First-principles data

Nb3MoInB4 (space group Immm)
functional: r2SCAN+rVV10
magnetization M: 0.00 μ_B/atom